First-principles data

compound & case & functional & remark & gas-phase electronic contribution to the activation free energy at 25 °C [kJ mol⁻¹] & implicit solvation contribution to the free energy barrier at 25 °C [kJ mol⁻¹] & ΔZPVE term in ΔG‡ (25 °C) [kJ mol⁻¹] & thermal enthalpy term in the activation free energy at 25 °C [kJ mol⁻¹] & activation entropy term −TΔS‡ at 25 °C [kJ mol⁻¹] \\
\hline
Ga–Sb bond cleavage in GaCl$_2$(H$_2$O)-SbH$_2$ (a cluster model of GaSb) by HBr in aqueous solution & 3 further explicit waters, etchant at 1 mol/L, its parts already together, a path on which the metal first binds the new group & ωB97M-V/SMD//B3LYP-D4 & this method missed its lab check; the metal has fewer neighbors than in many solids, so may react far more easily than its film; the metal may hold too few waters; ωB97M-V's barriers on metals are below measured ones & 66.6 & 16.2 & -11.9 & -1.4 & 3.3 \\
aqueous oxidation of the Si-Ge bond of SiH-Ge at a corner of a ten-atom cage cut from silicon and capped with H, as on a (111) face, with Si elsewhere (a cluster model of SiGe) by HO2⁻ & 3 further explicit waters, etchant at 1 mol/L, multistep oxidation & ωB97M-V/SMD//B3LYP-D4 & this method missed its lab check; ωB97M-V's barriers for Ge and SiGe are far above those from measured etch rates & -99.5 & 105.5 & 2.1 & 2.6 & 50.4 \\